LAK on r2SCAN geometries predicts that a Ga atom (bonded to 4 O; 2.41 Å from the defect) at interstitial H (charge -1; as a hydroxyl; nearest metals Ga at 2.4 Å, Zn at 2.5 Å, Ga at 2.6 Å, Zn at 2.6 Å and Zn at 3.0 Å) in InGaZnO4 in a low-density amorphous state at 5.24 g/cm³ (remark: such values missed their lab check; a learned potential made the glass; metals trap two of the electrons, and in HSE06 such forms are almost never as stable as charge +1; includes a lasting rearrangement of the glass) has a NQCC C_Q for Ga-71 of 36.2 MHz.

LAK on r2SCAN geometries predicts that a Ga atom (bonded to 6 O; to 5 O without the defect; 3.21 Å from the defect) at interstitial H (charge -1; as a hydroxyl; nearest metals Ga at 2.2 Å, Ga at 2.7 Å, Ga at 3.0 Å, Ga at 3.2 Å and Ga at 3.3 Å) in non-crystalline Ga2O3 (remark: such values missed their lab check; a learned potential made the glass; metals trap two of the electrons, and in HSE06 such forms are almost never as stable as charge +1; includes a lasting rearrangement of the glass) has a NQCC C_Q for Ga-71 of -9.5 MHz.